First-principles data

formula; space group; system; theory; E_vac − E_VBM [eV]
(100)-oriented ordered In0.6Al0.4P0.8As0.2 surface; C2; 9.1 Å film; PBEsol; 4.6
In2Te3; -; point defect Al(In) (site 1 of 2) in a sheet, 1 in 14; r2SCAN; 4.8
wolframite-type MgMoO4; P2/c; (010) surface, 5.7 Å film; PBEsol; 7.0
(11-20)-oriented InCdRbCl6 surface; P312; 6.7 Å film; N12; 7.3